Within HISS+SOC, the (110) facet of scandium orthoniobate in No. 12 (7.4 Å slab) is found to have an electron affinity (EA) of 2.58 eV.